Calculated properties

PET-OMAD-S (machine-learned potential) gives AgCu11Al4 (space group P-4m2) ((001) biaxial strain, ε = +1.5%) a volume of 12.4 Å³/atom. DFT (PBE) predicts that MgZn2O3 (space group Cmc21) (-2% biaxial strain in the (010) plane) has a volume of 12.1 Å³/atom.